Calculated properties

At the DFT (r2SCAN) level, ThTi2O6 [C2/c] shows a number of 6d electrons per thorium atom in filled states of 1.3, a barycentre of the filled part of the Th 6d band referenced to the valence band edge Ev of -2.96 eV, a number of 5f electrons per thorium atom in filled states of 0.6, a barycentre of the filled part of the Th 5f band referenced to the valence band edge Ev of -1.81 eV, a number of 3d electrons per titanium atom in filled states of 1.9 and a barycentre of the filled part of the Ti 3d band referenced to the valence band edge Ev of -2.88 eV. According to DFT (r2SCAN), Sr2Pd3PtSb4 [P-4m2] has an average Bader volume per Sr atom of 19.5 Å3, an average Bader volume per Pd atom of 22.5 Å3, an average Bader volume per Pt atom of 25.4 Å3 and an average Bader volume per Sb atom of 25.6 Å3. At the r²SCAN+rVV10 level, GaNb2Te4 [C2/m] shows a plasma frequency ωp of 2.32 eV, a root-mean-square Fermi velocity of 3.88 ×10⁵ m/s, an electrical resistivity times electron MFP of 38.2 ×10⁻¹⁶ Ω m², a lowest Drude plasma frequency of 1.58 eV, a plasma frequency along the direction where it is highest of 3.24 eV and a ρλ product along the best axis of 21.0 ×10⁻¹⁶ Ω m². According to DFT (r2SCAN), Cs2SiF6 [Fm-3m] has a number of 5p electrons per cesium atom in filled states of 6.0, a barycentre of the filled part of the Cs 5p band referenced to the valence band edge Ev of -4.03 eV, a number of 3p electrons per silicon atom in filled states of 0.6, a barycentre of the filled part of the Si 3p band referenced to the valence band edge Ev of -3.73 eV, a number of 2p electrons per fluorine atom in filled states of 5.7 and a barycentre of the filled part of the F 2p band referenced to the valence band edge Ev of -1.56 eV.